First-principles data

bcc Fe
functional: DFT (LDA)
average DOS within approximately ±0.4 eV of the Fermi level: 0.952 states/eV per atom
spin polarisation of the electronic states near the Fermi level: 34.18 %
maximum atom-resolved spin moment: 2.125 μ_B
lab value: ordered moment 2.2 μB (for Fe, polarized neutron diffraction)

FeNiGe (P6₃/mmc)
functional: DFT-r2SCAN
average DOS within approximately ±0.4 eV of the Fermi level: 0.710 states/eV per atom
spin polarisation of the electronic states near the Fermi level: -57.53 %
maximum atom-resolved spin moment: 2.854 μ_B

CoCuAs₄ (P1̄)
functional: WC
average DOS within approximately ±0.4 eV of the Fermi level: 0.343 states/eV per atom

HfNbN₂ (P6̄m2)
functional: DFT-r2SCAN
average DOS within approximately ±0.4 eV of the Fermi level: 0.352 states/eV per atom

ZrNbCN (P4mm), m/n superlattice, m = 4, n = 4
functional: DFT-PBE
average DOS within approximately ±0.4 eV of the Fermi level: 0.382 states/eV per atom

TaNbC (P3m1)
functional: revPBE
average DOS within approximately ±0.4 eV of the Fermi level: 0.374 states/eV per atom

LiAlPI (P6₃mc)
functional: DFT-PBE
average DOS within approximately ±0.4 eV of the Fermi level: 0.233 states/eV per atom

EuSrAg₂As₂ (P3̄m1)
functional: DFT-PBEsol
average DOS within approximately ±0.4 eV of the Fermi level: 0.758 states/eV per atom
spin polarisation of the electronic states near the Fermi level: 72.85 %
maximum atom-resolved spin moment: 6.579 μ_B

Fe₂CoNiB₄ (Pmc2₁), m/n superlattice, m = 2, n = 2
functional: DFT-PBEsol
remark: doubtful: the average over energy may be far from the value at the Fermi level itself, and can even change the other way
average DOS within approximately ±0.4 eV of the Fermi level: 0.471 states/eV per atom
spin polarisation of the electronic states near the Fermi level: -11.41 %

SnSb (P6/mmm), m/n superlattice, m = 2, n = 2
functional: DFT-PBEsol
average DOS within approximately ±0.4 eV of the Fermi level: 0.546 states/eV per atom

Zr4CN3 (C2/m)
functional: SCAN
average DOS within approximately ±0.4 eV of the Fermi level: 0.282 states/eV per atom

Ti₆BSi₂ (P6̄2m)
functional: DFT (LDA)
average DOS within approximately ±0.4 eV of the Fermi level: 0.740 states/eV per atom

La₆LuSc (Pmm2), m/n superlattice, m = 2, n = 2
functional: DFT-PBEsol
average DOS within approximately ±0.4 eV of the Fermi level: 1.608 states/eV per atom

KInOSe (Pmm2)
functional: DFT-PBEsol
average DOS within approximately ±0.4 eV of the Fermi level: 0.135 states/eV per atom

ordered Hf₀.₅Zr₀.₅V₂ (F4̄3m), m/n superlattice, m = 1, n = 1
functional: DFT-r2SCAN
average DOS within approximately ±0.4 eV of the Fermi level: 2.000 states/eV per atom

ordered MnSTe₀.₅Se₀.₅ (Pm), m/n superlattice, m = 1, n = 1
functional: rev-vdW-DF2
average DOS within approximately ±0.4 eV of the Fermi level: 0.538 states/eV per atom
spin polarisation of the electronic states near the Fermi level: -24.54 %
maximum atom-resolved spin moment: 2.695 μ_B

PtNi₂Cu (P3m1)
functional: DFT-PBEsol
average DOS within approximately ±0.4 eV of the Fermi level: 1.236 states/eV per atom
spin polarisation of the electronic states near the Fermi level: -57.39 %
maximum atom-resolved spin moment: 0.706 μ_B

ordered AlAs₀.₅P₀.₅ (P4/mmm), m/n superlattice, m = 1, n = 1
functional: SCAN
average DOS within approximately ±0.4 eV of the Fermi level: 0.306 states/eV per atom

Nb2S2TeSe (R3m), 1 + 1 superlattice
functional: DFT (LDA)
average DOS within approximately ±0.4 eV of the Fermi level: 0.754 states/eV per atom

InGaSbBi (R3m), 1 + 1 superlattice
functional: DFT-PBEsol
average DOS within approximately ±0.4 eV of the Fermi level: 0.133 states/eV per atom
maximum zone-centre vibrational frequency of the computational cell: 187.6 cm^-1

NiPtPd2Si4 (Pm), 1 + 1 superlattice
functional: DFT-PBE
average DOS within approximately ±0.4 eV of the Fermi level: 0.284 states/eV per atom

BiRuO3 (R3c)
functional: PBE+U
remark: doubtful
average DOS within approximately ±0.4 eV of the Fermi level: 0.575 states/eV per atom

NbSbTe₈ (P422), m/n superlattice, m = 1, n = 1
functional: rSCAN
average DOS within approximately ±0.4 eV of the Fermi level: 0.319 states/eV per atom

FeNiB₂ (P2₁/m), m/n superlattice, m = 2, n = 2
functional: WC
remark: doubtful: the average over energy may be far from the value at the Fermi level itself, and can even change the other way
average DOS within approximately ±0.4 eV of the Fermi level: 0.472 states/eV per atom